- the gas-phase reaction AlMe2(tBu) → AlHMe2 + Me2C=CH2: ωB97M-V//PBE0-D3(BJ) (remark: not checked against measurements) free energy change ΔG for the reaction at 500 K, 1 bar 6 kJ/mol, free energy change ΔG for the reaction at 700 K, 1 bar -28 kJ/mol